First-principles data

Crystal & Symmetry & System & Functional & Remark & Result \\
\hline
monoclinic HfO2 & P21/c, monoclinic & Ba-on-Hf substitution neighboring a H interstitial defect (Ba_Hf–H_i), net spin 1 μB at charge -2 and 0 μB at charge -3 & r²SCAN & one charge is never the lowest (negative U); this method missed its lab check & transition level above valence band (-2/-3) 1.77 eV; transition level below conduction band (-2/-3) 2.82 eV \\
cubic Sc2O3 & - & Ir-on-Sc substitution (Ir_Sc), on the 8a site with 6 O neighbours at a mean 2.12 Å & r2SCAN with HSE06 band edges & spin-orbit coupling matters here, and is left out; less sure for a partly filled d or f shell; the host's gap may be too narrow & transition level above valence band (+3/+2) 0.89 eV; transition level below conduction band (+3/+2) 4.80 eV; transition level above valence band (+2/+1) 1.68 eV; transition level below conduction band (+2/+1) 4.02 eV; transition level above valence band (+1/0) 2.38 eV; transition level below conduction band (+1/0) 3.32 eV \\